Simulation summary

near-interface V_O–H defect in the m-HfO₂(001)/a-SiO₂ stack, within monoclinic HfO₂, 2.5 Å away from interface no. 1 by TASK (remark: one site in one model; a nearby site is lower; a lower state of another sort isn't counted; includes a wider rearrangement of the stack; the same calculation in HSE06 missed its lab check) -> (+1/-1) charge transition level above the VBM of monoclinic HfO₂ 4.31 eV